Calculated properties

Within r²SCAN, orthorhombic Ba-Pt-Sn compound BaPt5Sn3 (#63) is found to have an interband ε_2 at 3 eV of 9.1 and an interband ε_2 at 5 eV of 6.3.
Within r²SCAN, Hf2ZrTiN4 (P2/m) is found to have an interband ε_2 at 3 eV of 1.5 and an interband ε_2 at 5 eV of 3.9.
Within r²SCAN, tetragonal lanthanum magnesium silver germanide LaMgAgGe2 (#119) is found to have an interband ε_2 at 3 eV of 15 and an interband ε_2 at 5 eV of 8.4.
Within r²SCAN, monoclinic yttrium ruthenium silicide YRuSi2 (#11) is found to have an interband ε_2 at 0.5 eV of 38, an interband ε_2 at 0.75 eV of 27, an interband ε_2 at 1 eV of 16, an interband ε_2 at 1.25 eV of 16, an interband ε_2 at 1.5 eV of 15 and an interband ε_2 at 2 eV of 12.
rhombohedral calcium europium telluride CaEuTe2 (#166) was studied in r2SCAN+rVV10, where its interband ε_2 at 0.5 eV equals 3.6, its interband ε_2 at 0.75 eV equals 2.5, its interband ε_2 at 1 eV equals 2.0, its interband ε_2 at 1.25 eV equals 1.7, its interband ε_2 at 1.5 eV equals 1.6 and its interband ε_2 at 2 eV equals 0.79.
trigonal Ba-Rh-Ag-In compound Ba2RhAgIn6 (#164) was studied in r²SCAN, where its interband ε_2 at 0.5 eV equals 72, its interband ε_2 at 0.75 eV equals 45, its interband ε_2 at 1 eV equals 29, its interband ε_2 at 1.25 eV equals 27, its interband ε_2 at 1.5 eV equals 18 and its interband ε_2 at 2 eV equals 15.
Within r²SCAN, YbAu (Pnma) is found to have an interband ε_2 at 3 eV of 6.3 and an interband ε_2 at 5 eV of 4.7.
Ga4Al3 (P63/m) was studied in r²SCAN, where its interband ε_2 at 0.5 eV equals 247, its interband ε_2 at 0.75 eV equals 125, its interband ε_2 at 1 eV equals 95, its interband ε_2 at 1.25 eV equals 77, its interband ε_2 at 1.5 eV equals 54 and its interband ε_2 at 2 eV equals 25.
Within r²SCAN, cubic NiSbP (#198) is found to have an interband ε_2 at 0.5 eV of 18, an interband ε_2 at 0.75 eV of 23, an interband ε_2 at 1 eV of 30, an interband ε_2 at 1.25 eV of 32, an interband ε_2 at 1.5 eV of 37 and an interband ε_2 at 2 eV of 41.
monoclinic La-Ir-In compound LaIrIn (#12) was studied in r²SCAN, where its interband ε_2 at 0.5 eV equals 58, its interband ε_2 at 0.75 eV equals 49, its interband ε_2 at 1 eV equals 27, its interband ε_2 at 1.25 eV equals 22, its interband ε_2 at 1.5 eV equals 21 and its interband ε_2 at 2 eV equals 18.
Within r2SCAN+rVV10, orthorhombic yttrium scandium telluride Y2ScTe (#38) is found to have an interband ε_2 at 3 eV of 8.1 and an interband ε_2 at 5 eV of 7.5.
Within r²SCAN, NbCuIn (I4mm) is found to have an interband ε_2 at 3 eV of 25 and an interband ε_2 at 5 eV of 12.
tetragonal lanthanum nickel zinc germanide La2NiZn3Ge4 (#115) was studied in r²SCAN, where its interband ε_2 at 3 eV equals 13 and its interband ε_2 at 5 eV equals 9.0.
Within r²SCAN, orthorhombic Y-Mg-Ni compound Y2Mg3Ni2 (#65) is found to have an interband ε_2 at 0.5 eV of 48, an interband ε_2 at 0.75 eV of 47, an interband ε_2 at 1 eV of 54, an interband ε_2 at 1.25 eV of 35, an interband ε_2 at 1.5 eV of 26 and an interband ε_2 at 2 eV of 17.
hexagonal hafnium niobium tin carbide HfNbSnC (#186) was studied in r²SCAN, where its interband ε_2 at 3 eV equals 14 and its interband ε_2 at 5 eV equals 11.
Within r²SCAN, rhombohedral Sr-Ca-Ag compound Sr2CaAg9 (#166) is found to have an interband ε_2 at 3 eV of 2.3 and an interband ε_2 at 5 eV of 4.1.
Within r²SCAN, ScMg2Rh2 (Cmmm) is found to have an interband ε_2 at 3 eV of 8.7 and an interband ε_2 at 5 eV of 9.3.
Within r²SCAN, cubic Fe-Zr-Al compound Fe2ZrAl (#225) is found to have an interband ε_2 at 3 eV of 17 and an interband ε_2 at 5 eV of 9.2.
tetragonal strontium nickel germanide SrNi2Ge2 (#129) was studied in r²SCAN, where its interband ε_2 at 0.5 eV equals 65, its interband ε_2 at 0.75 eV equals 57, its interband ε_2 at 1 eV equals 34, its interband ε_2 at 1.25 eV equals 24, its interband ε_2 at 1.5 eV equals 15 and its interband ε_2 at 2 eV equals 9.6.
Within r2SCAN+rVV10, monoclinic barium lanthanum chloride BaLaCl4 (#15) is found to have an interband ε_2 at 3 eV of 0.66 and an interband ε_2 at 5 eV of 0.16.
monoclinic La-Rh-Au compound La3RhAu2 (#12) was studied in r²SCAN, where its interband ε_2 at 3 eV equals 12 and its interband ε_2 at 5 eV equals 7.1.
orthorhombic scandium hafnium nitride Sc4HfN5 (#71) was studied in r²SCAN, where its interband ε_2 at 3 eV equals 4.0 and its interband ε_2 at 5 eV equals 5.8.
orthorhombic Nb-W compound Nb3W13 (#38) was studied in r²SCAN, where its interband ε_2 at 0.5 eV equals 30, its interband ε_2 at 0.75 eV equals 21, its interband ε_2 at 1 eV equals 28, its interband ε_2 at 1.25 eV equals 32, its interband ε_2 at 1.5 eV equals 30 and its interband ε_2 at 2 eV equals 24.
tetragonal ordered Mg3In0.5Ga0.5 (#123) was studied in r²SCAN, where its interband ε_2 at 0.5 eV equals 55, its interband ε_2 at 0.75 eV equals 29, its interband ε_2 at 1 eV equals 41, its interband ε_2 at 1.25 eV equals 57, its interband ε_2 at 1.5 eV equals 36 and its interband ε_2 at 2 eV equals 16.
Within r²SCAN, Hf2Al3 (Fdd2) is found to have an interband ε_2 at 3 eV of 18 and an interband ε_2 at 5 eV of 11.
ScTeS (Cmcm) was studied in r2SCAN+rVV10, where its interband ε_2 at 3 eV equals 6.0 and its interband ε_2 at 5 eV equals 7.3.
Sc6Ag5Al (Cmmm) was studied in r²SCAN, where its interband ε_2 at 0.5 eV equals 72, its interband ε_2 at 0.75 eV equals 26, its interband ε_2 at 1 eV equals 15, its interband ε_2 at 1.25 eV equals 14, its interband ε_2 at 1.5 eV equals 12 and its interband ε_2 at 2 eV equals 9.2.
Within r²SCAN, rhombohedral Y-Mg-Au-Al compound YMg2Au4Al (#166) is found to have an interband ε_2 at 3 eV of 9.6 and an interband ε_2 at 5 eV of 5.1.
Within r²SCAN, orthorhombic niobium palladium carbide Nb3PdC (#63) is found to have an interband ε_2 at 3 eV of 14 and an interband ε_2 at 5 eV of 14.
Within r²SCAN, YSc2Al9 (P4/mmm) is found to have an interband ε_2 at 3 eV of 20 and an interband ε_2 at 5 eV of 11.
Within r²SCAN, tetragonal Mg-Pd-Au compound Mg4Pd5Au (#123) is found to have an interband ε_2 at 3 eV of 7.7 and an interband ε_2 at 5 eV of 4.2.
cubic Nb-Co-Zn compound NbCo2Zn (#225) was studied in r²SCAN, where its interband ε_2 at 3 eV equals 24 and its interband ε_2 at 5 eV equals 7.9.